First-principles data

We ran PBE+D3(BJ) on a neutral lithium vacancy (V$_\text{Li}$) (next to 8 Li) in cubic Li$_{3}$Pb in Fm$\bar{3}$m (32 atoms per supercell) and found that its density of states within about 0.4 eV of the Fermi level is 0.346 states/eV per atom.

When the (001) facet of cubic IrSi (iridium monosilicide) in P2$_{1}$3 (4.7-Å-thick slab) is calculated with PET-MAD-S 1.6 (machine-learned potential), the surface energy is 1.46 J/m².

When orthorhombic In$_{3}$Ga$_{2}$As$_{5}$ (100) in Imm2 (8.4-Å-thick slab) is calculated with DFT (LDA), the computed smallest direct gap is 0.909 eV.

When a neutral S vacancy (next to 3 Cu) in a sheet of CuAl2S4 (28-atom cell) is calculated with PBE+D3, the density of states within about 0.4 eV of the Fermi level is 0.266 states/eV per atom.